Formula  Symmetry  Case  Method  Remark  Result
Ta2MnCo  P4/mmm, No. 123  neutral V_Mn center, 32-atom supercell, referenced to the pure elements  GGA-PBEsol  -  ΔE_f 1.85 eV
Au5Ag4Zn4  P-1  neutral Ag-on-Au antisite (next to 3 Ag, 4 Au and 5 Zn), 26-atom cell  r²SCAN  doubtful  near-Fermi-level density of states (DOS, window half-width ≈ 0.4 eV) 0.295 states/eV per atom
δ-FeAl3Si2  Pbcn, No. 60  Zn_Si center, 1 in every 8 substituted  r²SCAN  -  lattice parameter a 6.071 angstrom; b 6.069 angstrom; lattice constant c 9.340 angstrom; average bond length at the dopant site (9 nearest neighbors) 2.629 angstrom; atomic volume change ΔΩ/Ω_0 0.819 %
Pt7Ga2Sn  I4/mmm  (100) surface, 4.0 Å film  GGA-PBEsol  -  vacuum work function 5.11 eV
yttrium orthoaluminate  Pmc21, No. 26  -  GGA-PBEsol  without LO-TO splitting  top zone-centre optical mode 803 cm-1
V12AuGa3  Pmmm, No. 47  neutral Vac_V center (site 3 of 5), 32-site supercell  HISS  -  near-Fermi-level density of states (DOS, window half-width ≈ 0.4 eV) 0.735 states/eV per atom
Sn3GeO6  R3, No. 146  -  r2SCAN+rVV10  -  formation enthalpy -1.64 eV atom⁻¹
Hf3Rh2Al3  P-62m, No. 189  In_Al center, 1 in every 9 substituted  r²SCAN  -  substitution energy E_sub 0.17 eV
(11-20) MoRhCo2 surface  P3m1, No. 156  slab thickness = 6.6 Å  DFT-LDA  -  vacuum work function 4.19 eV
WMo2S5Te  P3m1, No. 156  neutral W_Te center, 36-atom supercell, referenced to the pure elements  HSE  doubtful: it includes the strain energy of another functional's geometry  ΔE_f 4.70 eV
RbPdF6  -  (11-20) film, about 8 Å thick (on the ordered crystal's own axes), with Br for the outermost F  HSE  doubtful: the average over energy may be far from the value at the Fermi level itself, and can even change the other way  near-Fermi-level density of states (DOS, window half-width ≈ 0.2 eV) 0.567 states/eV per atom
BaSr3Zn2  C2/m, No. 12  neutral H_i center, 36-atom supercell, referenced to the pure elements  r2SCAN+SOC  doubtful: it includes the strain energy of another functional's geometry  ΔE_f -0.78 eV
V3WAl2C2  P3m1, No. 156  -  PET-OMAD-S (machine-learned potential)  -  VRH shear modulus G 118.2 GPa; VRH Young's modulus 290.3 GPa; C11 315.2 GPa; C12 95.39 GPa; C13 112.3 GPa; C33 328.3 GPa
(010) BaO3 surface  Aea2, No. 41  slab thickness = 7.1 Å  optB88-vdW  -  specific surface energy 0.54 J m-2
(001) La2HfZrPt2 surface  Ibam, No. 72  slab thickness = 4.7 Å  optB88-vdW  -  vacuum work function 2.92 eV
InAl6P4As3  R3m, No. 160  Ge_P center (site 3 of 4), 1 in every 12 substituted  HSE  -  calculated largest spacing between adjacent energy levels near the Fermi level 1.761 eV; calculated energy separation between the highest filled and lowest empty states 0.000 eV